gas-phase dissociative electron attachment e⁻ + MnCp(CO)(N2) → Mn(CO)(N2) + Cp⁻ / r2SCAN-D4//ωB97X-D3(BJ) (remark: not checked against measurements; a ground state's spin is unsure) / thermodynamic threshold energy at 0 K: 1.63 eV